Within r2SCAN meta-GGA, the 9 O atoms (those within 4 Å of the defect) at an O vacancy (charge 0; the missing O was bonded to 1 In and 2 Ga; nearest metals In at 1.6 Å, Ga at 1.6 Å, Ga at 2.5 Å, Ga at 3.3 Å and Ga at 3.6 Å) in a-InGaZnO4 (low density, 4.75 g/cc) (remark: not checked against measurements; a learned potential made the glass; includes a lasting rearrangement of the glass) is found to have a mean initial-state chemical shift in O 1s binding energy with respect to the same sites in the defect-free host of -0.38 eV.